First-principles data

Compound & Case & Functional & Remark & Standard deviation of the initial-state In 1s core-level shift across atoms [eV] & Most negative deviation of the initial-state indium 1s binding energy from its mean [eV] & Highest initial-state In 1s core-level shift (CLS) with respect to the atoms' mean binding energy [eV] \\
\hline
amorphous oxide with a metal composition of In:Ga:Zn = 3:2:1 & 36 In atoms, no defects, quench #7 & r²SCAN & not checked against measurements; a learned potential made the glass & 0.31 & -0.82 & 0.49 \\